burnt lime (CaO) in #140 | r²SCAN | net moment 0.00 μB/atom
K2CuNbS4 in #70 | HSE06 | theoretical least direct gap 3.21 eV
FeTcF6 in #148 | r²SCAN | volume 13.1 Å³/atom
MgZnSi2O6 in #15 | PBE | energy of formation -2.51 eV/atom